First-principles data

According to CCSD(T)//ωB97X-D3(BJ), the NbCl4(AsH3) + Cl⁻ channel of DEA to gaseous NbCl5(AsH3) (remark: not checked against measurements) has a thermochemical threshold at 0 K of -0.60 eV.
According to r²SCAN+rVV10, wurtzite AlN co-doped with Mg (12.5% of cation sites) and W (4.17% of cation sites) (stress-free, one quasi-random Al40Mg6W2N48 cell, uniform polarization reversal through the layered hexagonal structure) has an average relative displacement of anions and cations on polarization reversal of 1.131 Å and a mean effective charge of an anion over its switching displacement of -3.00 e.
According to r²SCAN, Ni at the coincidence interface of Mo(110) with Ru(0001) (one solute atom per 1.05 nm², matched at 15:16 surface cells, rotated by 24.7°, Ru strained by 3% and 0.9%) (remark: not checked against measurements; an idealized interface, with no sites tried inside the Ru) has a minimum segregation energy over all sites, relative to a substitutional site in bulk Mo (negative if bound) of -0.76 eV.
According to RPBE on rescaled r²SCAN geometries, Br bound to the N vacancy in TaN (No. 189) (remark: not checked against measurements; the small cell strains the interstitial, raising its energy) has a log10 of the vacancy-to-host-atom ratio at which half of the bromine is trapped at 100 °C of -43.7, a log10 of the vacancy-to-host-atom ratio at which half of the bromine is trapped at 400 °C of -24.2 and a log10 of the vacancy-to-host-atom ratio at which half of the bromine is trapped at 800 °C of -15.2.